Simulation summary

| crystal | system | functional | remark | high-frequency dielectric constant along a | electronic dielectric constant ε$_∞$ along b | high-frequency dielectric constant along c |
|---|---|---|---|---|---|---|
| N/F-substituted BaZrO$_3$ in the perovskite structure (1 O-site N and 1 O-site F per 8 f.u.) | energetically lowest arrangement found, zero-stress geometry, Pmm2, pseudocubic a ≤ b ≤ c (a shortest, c longest) | DFT (PBEsol) | the same calculation in PBEsol on the r2SCAN+rVV10 structure missed its lab check; its symmetry isn't settled | 4.94 | 4.99 | 4.96 |
| perovskite SrZrO3 with 1 Sc for Zr and 1 Nb for Zr in 8 formula units | lowest arrangement found, stress-free, space group P-1, pseudocubic axes a ≤ b ≤ c | PBEsol on r²SCAN+rVV10 geometries | this method missed its lab check | 4.73 | 4.76 | 4.77 |